When BaBi3Pd5 (Cmcm, No. 63) is calculated with r2SCAN meta-GGA, the ħω_p is 2.88 eV, the Fermi velocity vF (rms) is 4.12 ×10⁵ m/s, the ρλ is 26.8 ×10⁻¹⁶ Ω m², the plasma frequency along the direction where it is lowest is 2.38 eV, the largest principal value of ωp is 3.41 eV and the figure of merit ρλ along the optimal transport axis is 21.0 ×10⁻¹⁶ Ω m². We ran r2SCAN meta-GGA on HfNi4Zn (F-43m, No. 216) and found that its ħω_p is 3.52 eV, its Fermi velocity vF (rms) is 2.88 ×10⁵ m/s and its ρλ is 12.1 ×10⁻¹⁶ Ω m². We ran r2SCAN meta-GGA on GeLa5Zn2 (I4/mcm, No. 140) and found that its ħω_p is 1.95 eV, its Fermi velocity vF (rms) is 2.12 ×10⁵ m/s, its ρλ is 30.8 ×10⁻¹⁶ Ω m², its plasma frequency along the direction where it is lowest is 1.45 eV, its largest principal value of ωp is 2.16 eV and its figure of merit ρλ along the optimal transport axis is 25.8 ×10⁻¹⁶ Ω m². We ran r2SCAN meta-GGA on AlLa4Sn8 (Pmm2, No. 25) and found that its ħω_p is 2.74 eV, its Fermi velocity vF (rms) is 5.29 ×10⁵ m/s, its ρλ is 37.8 ×10⁻¹⁶ Ω m², its plasma frequency along the direction where it is lowest is 1.08 eV, its largest principal value of ωp is 3.49 eV and its figure of merit ρλ along the optimal transport axis is 23.0 ×10⁻¹⁶ Ω m². We ran r2SCAN meta-GGA on Ru2Zr (Fd-3m, No. 227) and found that its ħω_p is 2.52 eV, its Fermi velocity vF (rms) is 1.79 ×10⁵ m/s and its ρλ is 15.2 ×10⁻¹⁶ Ω m². When AlHf4Pt (I422, No. 97) is calculated with r2SCAN meta-GGA, the ħω_p is 2.65 eV, the Fermi velocity vF (rms) is 2.49 ×10⁵ m/s, the ρλ is 19.6 ×10⁻¹⁶ Ω m², the plasma frequency along the direction where it is lowest is 1.80 eV, the largest principal value of ωp is 3.81 eV and the figure of merit ρλ along the optimal transport axis is 10.5 ×10⁻¹⁶ Ω m². When Ca8In2Al (Immm) is calculated with r2SCAN meta-GGA, the ħω_p is 1.85 eV, the Fermi velocity vF (rms) is 3.40 ×10⁵ m/s, the ρλ is 52.4 ×10⁻¹⁶ Ω m², the plasma frequency along the direction where it is lowest is 1.32 eV, the largest principal value of ωp is 2.29 eV and the figure of merit ρλ along the optimal transport axis is 36.0 ×10⁻¹⁶ Ω m². When FeMn3 (Immm, No. 71) is calculated with r2SCAN meta-GGA, the ħω_p is 2.91 eV, the Fermi velocity vF (rms) is 2.31 ×10⁵ m/s, the ρλ is 15.2 ×10⁻¹⁶ Ω m², the plasma frequency along the direction where it is lowest is 2.50 eV, the largest principal value of ωp is 3.57 eV and the figure of merit ρλ along the optimal transport axis is 10.7 ×10⁻¹⁶ Ω m². When BaCuPt2 (R3m, No. 160) is calculated with r2SCAN meta-GGA, the ħω_p is 4.21 eV, the Fermi velocity vF (rms) is 4.53 ×10⁵ m/s, the ρλ is 15.0 ×10⁻¹⁶ Ω m², the plasma frequency along the direction where it is lowest is 2.50 eV, the largest principal value of ωp is 4.85 eV and the figure of merit ρλ along the optimal transport axis is 10.9 ×10⁻¹⁶ Ω m². When dichromium nitride (P2_1/c, No. 14) is calculated with r2SCAN meta-GGA, the ħω_p is 0.91 eV, the Fermi velocity vF (rms) is 1.63 ×10⁵ m/s, the ρλ is 108 ×10⁻¹⁶ Ω m², the plasma frequency along the direction where it is lowest is 0.69 eV, the largest principal value of ωp is 1.14 eV and the figure of merit ρλ along the optimal transport axis is 71.4 ×10⁻¹⁶ Ω m². When Co2CuGe (I4/mmm, No. 139) is calculated with r2SCAN meta-GGA, the ħω_p is 3.44 eV, the Fermi velocity vF (rms) is 2.65 ×10⁵ m/s, the ρλ is 13.0 ×10⁻¹⁶ Ω m², the plasma frequency along the direction where it is lowest is 3.13 eV, the largest principal value of ωp is 3.59 eV and the figure of merit ρλ along the optimal transport axis is 11.2 ×10⁻¹⁶ Ω m². We ran r2SCAN meta-GGA on FePd5Pt2 (Pbam) and found that its ħω_p is 4.77 eV, its Fermi velocity vF (rms) is 3.81 ×10⁵ m/s, its ρλ is 10.7 ×10⁻¹⁶ Ω m², its plasma frequency along the direction where it is lowest is 4.44 eV, its largest principal value of ωp is 5.17 eV and its figure of merit ρλ along the optimal transport axis is 8.92 ×10⁻¹⁶ Ω m². We ran r2SCAN meta-GGA on Co3Rh3W2 (Pm, No. 6) and found that its ħω_p is 2.65 eV, its Fermi velocity vF (rms) is 2.44 ×10⁵ m/s, its ρλ is 19.6 ×10⁻¹⁶ Ω m², its plasma frequency along the direction where it is lowest is 2.26 eV, its largest principal value of ωp is 3.06 eV and its figure of merit ρλ along the optimal transport axis is 14.1 ×10⁻¹⁶ Ω m². We ran r2SCAN meta-GGA on Ba4ZnGa3 (Pmm2) and found that its ħω_p is 2.57 eV, its Fermi velocity vF (rms) is 3.38 ×10⁵ m/s, its ρλ is 27.0 ×10⁻¹⁶ Ω m², its plasma frequency along the direction where it is lowest is 1.59 eV, its largest principal value of ωp is 3.64 eV and its figure of merit ρλ along the optimal transport axis is 14.2 ×10⁻¹⁶ Ω m². When Y2Co12P7 (P-6) is calculated with r2SCAN meta-GGA, the ħω_p is 1.42 eV, the Fermi velocity vF (rms) is 1.65 ×10⁵ m/s, the ρλ is 46.2 ×10⁻¹⁶ Ω m², the plasma frequency along the direction where it is lowest is 1.36 eV, the largest principal value of ωp is 1.53 eV and the figure of merit ρλ along the optimal transport axis is 39.1 ×10⁻¹⁶ Ω m². We ran r2SCAN meta-GGA on La2Ga2Al (C2/m) and found that its ħω_p is 1.64 eV, its Fermi velocity vF (rms) is 2.37 ×10⁵ m/s, its ρλ is 49.6 ×10⁻¹⁶ Ω m², its plasma frequency along the direction where it is lowest is 1.37 eV, its largest principal value of ωp is 1.90 eV and its figure of merit ρλ along the optimal transport axis is 38.1 ×10⁻¹⁶ Ω m². When Au8CaCu4 (I4/mmm, No. 139) is calculated with r2SCAN meta-GGA, the ħω_p is 5.43 eV, the Fermi velocity vF (rms) is 8.37 ×10⁵ m/s, the ρλ is 15.0 ×10⁻¹⁶ Ω m², the plasma frequency along the direction where it is lowest is 4.80 eV, the largest principal value of ωp is 5.72 eV and the figure of merit ρλ along the optimal transport axis is 13.9 ×10⁻¹⁶ Ω m². We ran r2SCAN meta-GGA on Cu9In2La3 (Immm, No. 71) and found that its ħω_p is 3.40 eV, its Fermi velocity vF (rms) is 3.84 ×10⁵ m/s, its ρλ is 18.3 ×10⁻¹⁶ Ω m², its plasma frequency along the direction where it is lowest is 3.16 eV, its largest principal value of ωp is 3.71 eV and its figure of merit ρλ along the optimal transport axis is 15.3 ×10⁻¹⁶ Ω m². We ran r2SCAN meta-GGA on FeGeNi2 (P2_1/m, No. 11) and found that its ħω_p is 3.59 eV, its Fermi velocity vF (rms) is 3.04 ×10⁵ m/s, its ρλ is 12.3 ×10⁻¹⁶ Ω m², its plasma frequency along the direction where it is lowest is 1.68 eV, its largest principal value of ωp is 5.11 eV and its figure of merit ρλ along the optimal transport axis is 6.09 ×10⁻¹⁶ Ω m². We ran r2SCAN meta-GGA on BaSrZn2 (P4/mmm) and found that its ħω_p is 4.32 eV, its Fermi velocity vF (rms) is 5.86 ×10⁵ m/s, its ρλ is 16.3 ×10⁻¹⁶ Ω m², its plasma frequency along the direction where it is lowest is 3.76 eV, its largest principal value of ωp is 4.57 eV and its figure of merit ρλ along the optimal transport axis is 14.9 ×10⁻¹⁶ Ω m². When As4IrNi3Sr2 (P-4m2, No. 115) is calculated with r2SCAN meta-GGA, the ħω_p is 3.33 eV, the Fermi velocity vF (rms) is 3.58 ×10⁵ m/s, the ρλ is 19.6 ×10⁻¹⁶ Ω m², the plasma frequency along the direction where it is lowest is 2.50 eV, the largest principal value of ωp is 3.67 eV and the figure of merit ρλ along the optimal transport axis is 15.4 ×10⁻¹⁶ Ω m². We ran r2SCAN meta-GGA on Ir3Rh5 (Pmm2, No. 25) and found that its ħω_p is 8.35 eV, its Fermi velocity vF (rms) is 5.88 ×10⁵ m/s, its ρλ is 4.47 ×10⁻¹⁶ Ω m², its plasma frequency along the direction where it is lowest is 7.94 eV, its largest principal value of ωp is 8.77 eV and its figure of merit ρλ along the optimal transport axis is 4.10 ×10⁻¹⁶ Ω m². We ran r2SCAN+rVV10 on CuSnGeTe3 (P21/m) and found that its ħω_p is 2.73 eV, its Fermi velocity vF (rms) is 3.91 ×10⁵ m/s, its ρλ is 28.5 ×10⁻¹⁶ Ω m², its plasma frequency along the direction where it is lowest is 2.25 eV, its largest principal value of ωp is 3.20 eV and its figure of merit ρλ along the optimal transport axis is 21.8 ×10⁻¹⁶ Ω m². When IrSc6Sn2 (P-62m, No. 189) is calculated with r2SCAN meta-GGA, the ħω_p is 2.38 eV, the Fermi velocity vF (rms) is 2.68 ×10⁵ m/s, the ρλ is 26.1 ×10⁻¹⁶ Ω m², the plasma frequency along the direction where it is lowest is 1.57 eV, the largest principal value of ωp is 3.48 eV and the figure of merit ρλ along the optimal transport axis is 13.7 ×10⁻¹⁶ Ω m².